DFT results

cubic Y2O3, Ca_{Y}–Zr_{Y}, charge -1, spin 1/2, on the Y site with 6 O at a mean 2.28 Å and the Y site with 6 O at a mean 2.28 Å, about C1 symmetry, nucleus: O with 1 Zr at 2.15 Å and 3 Y at 2.25 to 2.32 Å, 2.15 Å from the atom with the most spin by HSE06 -> isotropic hyperfine interaction with the oxygen-17 nucleus -10.8 MHz, anisotropic ¹⁷O hyperfine coupling constant b (A∥ = a + 2b) -4.52 MHz, ¹⁷O quadrupole coupling constant -1.36 MHz, quadrupole asymmetry parameter 0.69, spin density integrated over the atom's Voronoi cell 0.078 electrons, s-projected spin magnetization within the atom's PAW sphere 0.001 electrons
amorphous ZrO2, reaction Zr-O + CH3OH → Zr-OCH3 + H-O of one molecule with one Zr-O bond, at one 2.13 Å bond picked as typical, with the attacked Zr bonded to 6 O, and the leaving O to 3 Zr at angles of 110° and 143° to the bond by r²SCAN+rVV10 (remark: this method missed its lab check on reaction energies; a learned potential made the glass; other bonds change too; the search is unsure in glasses with a metal; the molecule splits at another bond first; the attacked bond doesn't fully break) -> change in Gibbs free energy on reaction at 1 bar per gaseous species and 25 °C 2.83 eV, change in Gibbs free energy on reaction at 1 bar per gaseous species and 400 °C 3.64 eV, change in Gibbs free energy on reaction at 1 bar per gaseous species and 900 °C 4.68 eV
bond scission in adsorbed CH3OH yielding CH3O* + H* on the Si/Ti-terminated (131) plane of the C54 polymorph of TiSi2 (Miller indices for a < b < c) by harmonic transition-state theory on r²SCAN+rVV10//rev-vdW-DF2 (remark: the same calculation in rev-vdW-DF2 missed its lab check on barriers) -> log10(k1/s⁻¹), forward step, T = 200 °C 9.4, log10(k1/s⁻¹), forward step, T = 300 °C 10.1, log10(k1/s⁻¹), forward step, T = 400 °C 10.5, log₁₀(k_−1/s⁻¹), reverse step, per site with θ = 1 for each reacting adsorbate, T = 300 °C 2.7, log10 of the reaction probability per incident gas molecule at 300 °C 0.0
splitting of surface-bound SiH2I2 into surface-bound SiH2I and I on the Co/Si-terminated (100) face of CoSi already carrying 3.4 CO adsorbates per square nanometer, A = 1.17 nm² by r²SCAN+rVV10//rev-vdW-DF2 (remark: not checked against measurements; an adsorbed state may be short-lived; the slab's lower magnetic state isn't used) -> reaction energy relative to isolated adsorbed species, without coadsorbate interactions -0.87 eV
amorphous indium-zinc oxide (1:5 In:Zn), O atom (of a hydroxyl; neighbours Zn at 1.91 Å (which has 4 O), Zn at 1.94 Å (4 O), Zn at 2.13 Å (5 O); H at 0.994 Å; 0.99 Å from the defect) at interstitial H (charge -1; as a hydroxyl; nearest metals Zn at 2.0 Å, Zn at 2.3 Å, Zn at 2.5 Å, Zn at 2.5 Å and Zn at 2.8 Å) by LAK ΔSCF on r²SCAN geometries (remark: a learned potential made the glass; it may ionize in a larger cell; metals trap two of the electrons, and in HSE06 such forms are almost never as stable as charge +1; without the cell's charged background, about 0.2 eV higher per unit of positive charge) -> EB(O 1s) − ⟨EB(O 1s, defect-free film)⟩ 1.06 eV
F/a-SiO2 at 4.1 F atoms nm⁻², surface O atom (bonded to Si, and to C of the adsorbate; 1.7 Å below the adsorbate-free surface's top heavy atom) beside reacted CF2 (inserted into a surface Si-O bond), coverage 0.69 × 10¹⁴ cm⁻² by PBEsol ΔSCF on r²SCAN+rVV10 geometries (remark: its lab check passed, but had no case like this; one small patch, and a learned potential made the glass; the surface is metastable, as it has a lower form; other products may be lower) -> O 1s BE (vs. E_vac of the adsorbate-free surface, one-point calibration to experiment) 539.32 eV, O 1s core-level shift with respect to the substrate line 0.55 eV
Ge(100)-(2×1):H,OH with one of each on every dimer and all OH along the same edge of the row, Cl atom (bonded to Ge of the surface; accepting an H bond from O) of reacted ZrCl4 (split into Cl3HOZr (with OH from the slab, on O) and Cl (on Ge)), coverage 0.78 × 10¹⁴ cm⁻² by r²SCAN+rVV10 (remark: other products may be lower) -> interatomic distance of the Cl-Ge bond (adsorbate to substrate) 2.21 angstrom, acceptor···H separation in the H bond accepted from O–H 2.24 angstrom, height h above the top non-H atom of the adsorbate-free slab 0.4 angstrom
amorphous indium-gallium oxide (1:1 In:Ga), O atom (bonded to 2 In and 2 Ga at 1.88 to 2.43 Å), pristine, quenched model 6 by LAK on r²SCAN geometries (remark: such values missed their lab check; a learned potential made the glass) -> ¹⁷O quadrupole coupling C_Q (eQV_zz/h) -3.70 MHz